Simulation summary

r2SCAN on HSE06 geometries run on diamond cubic silicon, (In_{Si}–Si_{i}) defect complex, charge 0, spin 1/2, about Cs symmetry, nucleus: Si with 4 Si at 2.35 to 2.40 Å, 2.73 Å from the atom with the most spin (remark: probably depends on the cell's size) finished: N↑ − N↓ in the atom's Voronoi cell = 0.029 electrons
r2SCAN+rVV10 run on a-HfO2 slab with 6.7 surface OH per nm², reaction C2H5S* + H* → EtSH at a full inhibitor layer of ethanethiol (bound by EtSH + OH* → C2H5S* + H2O; 3.3 per nm²), 1.19 nm² cell (remark: one patch of a glass that a learned potential made; the reference surface relaxed to a lower form) finished: partial charge of the reacting O atom at the transition state from Bader analysis = -1.27 e, partial charge of the reacting H atom at the transition state from Bader analysis = 0.29 e, partial charge of the reacting S atom at the transition state from Bader analysis = -0.39 e
LAK on r2SCAN geometries run on low-density non-crystalline InGaZnO4 (mass density 5.53 g/cm³), O atom (bonded to 1 In, 1 Ga and 1 Zn at 1.85 to 2.04 Å), defect-free, quenched sample 5 (remark: such values missed their lab check; a learned potential made the glass; the sign means little, as η is near 1) finished: nuclear quadrupole coupling constant C_Q of ¹⁷O = -4.16 MHz
r2SCAN+rVV10//rev-vdW-DF2 run on CCCHCHCCHCHCH ring adsorbed on Rh(111) (remark: the same calculation in rev-vdW-DF2 missed its lab check; the slab's lower magnetic state isn't used) finished: E_f (vs. CH4(g), H2(g)) = 8.88 eV
rev-vdW-DF2 run on SiClF2 on Si-terminated CoSi2(111) finished: q_ads (Bader) = -0.17 e, change in work function due to adsorption of one adsorbate per 1.12 nm² = 0.60 eV, highest harmonic vibrational frequency of the adsorbate = 835 1/cm
r²SCAN run on boron-doped SiGe (F-43m) with a dopant concentration of 7.3×10²⁰ atoms/cm³ (3.12% of the silicon replaced), ordered alloy, periodic array of neutral dopants, at the undoped r2SCAN lattice, no spin-orbit coupling (remark: the same calculation in HSE06 missed its lab check) finished: calculated Δ(EC − EV) on doping for the host-like band edges = -0.013 eV
rev-vdW-DF2 run on reaction RuCp2* + O* → Ru(Cp)* + cyclo[CH(O)CHCHCHCH]* on Ru(10-15) (remark: this method missed its lab check; only an estimate, as no saddle converged) finished: Ea relative to separately adsorbed reactants = 2.10 eV
RPBE//rev-vdW-DF2 run on Ti(N(CH3)2)3Cp adsorbed on Si-terminated C54-TiSi2(111) (remark: the same calculation in rev-vdW-DF2 missed its lab check) finished: formation energy relative to gas-phase Ti(N(CH3)2)3Cp = 0.48 eV, ΔE_form (ref. Ti(s), CH4(g), NH3(g), H2(g)) = 12.31 eV